Computed values

## NbMo3Se6Te2 [P1], As substituting for Te (next to 1 Mo and 2 Nb), 1 in 4
r2SCAN+D3(BJ) results
substitution energy E_sub: 0.65 eV

## CuPd2Zr [Pmmn], (100)-oriented surface, thickness t = 6.8 Å
r2SCAN+SOC results
work function: 4.20 eV

## Ca5MgS6 [C2/m]
r²SCAN results
avg. distance from S to its 6 NNs: 2.814 angstrom

## AgTl3Te2 [P21/c], (100) surface, 9.9 Å film
TM results
calculated lowest direct band-gap energy E_dir: 0.994 eV

## YVO4 [I41/amd], Pb substituting for V, 1 in 6
HSE06 results
calculated gap between the highest occupied and lowest unoccupied levels: 0.000 eV

## Al2NP [Pmc2_1], (110)-oriented surface, thickness t = 12.0 Å
HISS results
VBM depth below vacuum: 6.02 eV

## Co8IrRh5 [C2]
HSE06 results
calculated band-gap energy: 0.00 eV

## AlGa3In6P10 [Pm]
r²SCAN results
conduction-band effective mass: 0.12 m_0

## β-W, La_W (12-fold site), 12.5% La doping
MGGAC results
density of states N(E) averaged over approximately EF ± 0.4 eV: 0.845 states/eV per atom

## Ag2In2SSe3 [C2], O_S, on 1 of 4 sublattice sites
LDA results
remark: doubtful: it includes the strain energy of another functional's geometry
substitution energy E_sub: -0.61 eV

## C3Cr2Ta2 [P-1]
r2SCAN+SOC results
density of states N(E) averaged over approximately EF ± 0.4 eV: 0.475 states/eV per atom

## Al4Ga3P7 [Imm2]
r²SCAN results
calculated largest eigenvalue gap in the neighborhood of the Fermi level: 1.791 eV
calculated gap between the highest occupied and lowest unoccupied levels: 1.791 eV